Simulation summary

Q: What does r²SCAN+rVV10 give for rhombohedral MoB2-structured molybdenum diboride (01−12) covered by beryllium(0001)?
A: The interfacial cleavage energy is 3.09 J m⁻², the min(W_sep, 2γ_metal) is 3.09 J m⁻², the equilibrium contact angle is 57 deg and the interfacial distance is 1.64 angstrom.

Q: What does r²SCAN+rVV10 give for scandium monoselenide (100) on neodymium scandate (001) (remark: this method failed a lab check: work of separation)?
A: The work of separation (WoS) is 1.33 J m⁻².

Task: estimate the r²SCAN+rVV10 result for R-3m KPrO2(0001) on Fm-3m Rb2SnCl6(111).
Answer: work of separation (WoS) 0.36 J m⁻², minimum distance across the interface d_min 3.19 angstrom and interface dipole -2.51 eV

Q: What does r²SCAN+rVV10 give for sodium hydride (100) on Ba2HfS4(001)?
A: The work of separation (WoS) is 0.32 J m⁻², the minimum distance across the interface d_min is 2.89 angstrom and the interface dipole is -0.01 eV.

Q: What does r²SCAN+rVV10 give for thorium mononitride (100) on nickel oxide (100) (remark: this method failed a lab check: work of separation)?
A: The work of separation (WoS) is 2.31 J m⁻².

Task: estimate the r²SCAN+rVV10 result for Fm-3m Ag(111) on Pnma Sr2Sn(100) (remark: this method failed a lab check: work of separation).
Answer: work of separation (WoS) 1.04 J m⁻²

Task: estimate the r²SCAN+rVV10 result for thorium monophosphide (100) on AuSn4(010).
Answer: work of separation (WoS) 1.37 J m⁻², minimum distance across the interface d_min 3.29 angstrom and contact potential difference Φ(film) − Φ(substrate) -1.48 eV

Q: What does r²SCAN+rVV10 give for thorium(110) on hexagonal cadmium selenide (11-20) (remark: this method failed a lab check: work of separation)?
A: The work of separation (WoS) is 1.79 J m⁻².

Q: What does r²SCAN+rVV10 give for tetragonal barium titanate (110) on gallium arsenide (110)?
A: The work of separation (WoS) is 1.16 J m⁻², the minimum distance across the interface d_min is 1.95 angstrom and the interface dipole is -1.54 eV.

Task: estimate the r²SCAN+rVV10 result for FeCo(110) on yttrium disilicate (110) (remark: this method failed a lab check: work of separation).
Answer: work of separation (WoS) 1.13 J m⁻²

Task: estimate the r²SCAN+rVV10 result for SmRh(100) on sodium chloride (100) (remark: this method failed a lab check: work of separation).
Answer: work of separation (WoS) 0.72 J m⁻²

Q: What does r²SCAN+rVV10 give for cubic tantalum nitride (100) on aluminum(100)?
A: The work of separation (WoS) is 1.87 J m⁻², the minimum distance across the interface d_min is 2.01 angstrom and the contact potential difference Φ(film) − Φ(substrate) is -1.38 eV.

Task: estimate the r²SCAN+rVV10 result for Fm-3m Tl2PtCl6(100) on Pbca HfO2(001).
Answer: work of separation (WoS) 0.28 J m⁻², minimum distance across the interface d_min 2.67 angstrom and interface dipole -0.88 eV

Q: What does r²SCAN+rVV10 give for magnesium stannide (111) on RbHoS2(0001)?
A: The work of separation (WoS) is 0.18 J m⁻², the minimum distance across the interface d_min is 3.73 angstrom and the interface dipole is 0.99 eV.

Q: What does r²SCAN+rVV10 give for platinum silicide (101) on Pt2Te3(0001)?
A: The work of separation (WoS) is 1.09 J m⁻², the minimum distance across the interface d_min is 2.66 angstrom and the contact potential difference Φ(film) − Φ(substrate) is 0.41 eV.

Q: What does r²SCAN+rVV10 give for zinc aluminum telluride (001) on iron monosilicide (100)?
A: The work of separation (WoS) is 1.68 J m⁻², the minimum distance across the interface d_min is 2.33 angstrom and the interface dipole is 0.59 eV.